Simulation summary

## Cd2GeSiAs4 (space group I-4)
PET-MAD-S 1.6 (machine-learned potential) results
lowest ω_opt(Γ) (< 0 if imaginary): 52.51 cm^-1
average lattice thermal conductivity at 300 K: 7.680 W/m-K
κL perpendicular to c at 300 K: 7.808 W/m-K
phonon thermal conductivity along the c-axis at 300 K: 7.426 W/m-K
isotropic average of the lattice thermal conductivity tensor at 300 K in the absence of isotopic disorder: 7.803 W/m-K

## KYIn2Br6 (space group R3)
PET-OMat-S (machine-learned potential) results
remark: without LO-TO splitting
maximum zone-center phonon frequency (no LO-TO splitting): 171 cm^-1

## AlYO₃ (space group P2₁/m)
r²SCAN+D3(BJ) results
me*: 0.50 m_e

## MgAg₂SiS₄ (space group I-4)
AK13 results
me*: 0.40 m_e

## KNa₂PO₃S (space group Cm), ε_biax = -1.5% in the (001) plane
MGGAC results
calculated E_gap: 5.39 eV

## Ba6S5Te (space group C2/m), +4.5% shear strain between [001] and [010]
r²SCAN results
E_strain: 5.291 meV per atom
shearing stress (τ): 1.079 GPa

## B₃N₂P (space group I-4m2)
vdW-DF3-opt1 results
me*: 0.43 m_e

## NaSrLaBr₆ (space group P3)
GGA-PBEsol results
remark: without LO-TO splitting
maximum zone-center phonon frequency (no LO-TO splitting): 145 cm^-1

## lonsdaleite (C) (space group P63/mmc)
r²SCAN results
K0: 451 GPa
measured: C (cubic, Fd-3m): bulk modulus = 442 GPa (298 K)

## RuAl₄ (space group P-6m2)
HSEsol results
electronic density of states near the Fermi level (within about 0.2 eV): 0.338 states/eV per atom

## Mg₄STe₃ (space group Amm2)
TM results
calculated E_gap: 1.84 eV

## Cu₂HgSiSTeSe₂ (space group Cm)
GGA-PBEsol results
polycrystalline transverse sound velocity: 2.011 km/s
elastic Debye temperature θD: 238.5 K

## La₂PdTe (space group R-3m)
HSE06 results
electronic density of states near the Fermi level (within about 0.2 eV): 0.403 states/eV per atom
⟨vF⟩: 2.123 10⁵ m/s

## VFeCoGa (space group F-43m), ε_biax = +1.6% in the (001) plane
PBEsol+DMFT results
maximum long-time d-shell magnetic moment in the paramagnetic phase: 0.579 μB
largest equal-time local magnetic moment of any d shell: 1.802 μB
quasiparticle mass enhancement factor m*/mb: 1.825

## tin telluride (SnTe) (space group R-3m)
rVV10 results
lowest ω_opt(Γ) (< 0 if imaginary): 43.92 cm^-1

## In₃AlSb₃As (space group Cm), under uniaxial strain of -0.5% in the [100] direction
GGA-PBEsol results
remark: without LO-TO splitting
maximum zone-center phonon frequency (no LO-TO splitting): 319 cm^-1

## AgSiAs (space group R3m)
r²SCAN results
remark: doubtful
hole effective mass (harmonic mean over directions): 0.262 m_e

## CuCl₃ (space group C2/m), under uniaxial strain of -2.4% in the [001] direction
EV93 results
magnetic moment: 0.00 μB per atom

## FeGa2S4 (space group P-42m), on the lattice of FeGa2Se4
GGA-PBEsol results
electronic density of states near the Fermi level (within about 0.2 eV): 0.323 states/eV per atom
spin polarization P close to the Fermi level: -100 %
largest local spin magnetic moment μ_spin: 3.226 μB

## YGaCO (space group R-3m)
r²SCAN results
hole effective mass (harmonic mean over directions): 0.292 m_e

## YBiOS2 (space group Ima2)
HSE06 results
remark: doubtful: it includes the strain energy of another functional's geometry
E_form: -1.69 eV per atom

## Ga₃PAs₂ (space group Cmc2₁)
GGA-PBEsol results
E_form: -0.34 eV per atom

## cadmium tin phosphide chalcopyrite, sheared by +4.5% between the [110] and [001] axes
HISS results
calculated E_gap: 1.52 eV
measured: unstrained CdSnP2 (chalcopyrite, I-42d): band gap = 1.17 eV (298 K, direct)

## Sc₄AgAl₃ (space group Pmmm)
GGA-PBEsol results
E_form: -0.42 eV per atom